According to rev-vdW-DF2, ZrMoCl4 (P2/m, No. 10) has a mean bond length between the Zr site and its 6 nearest neighbours of 2.581 Å.
At the rev-vdW-DF2 level, ordered ZrS0.25Se0.25Te1.5 (Pm, No. 6) shows a mean bond length between the Zr site and its 6 nearest neighbours of 2.851 Å.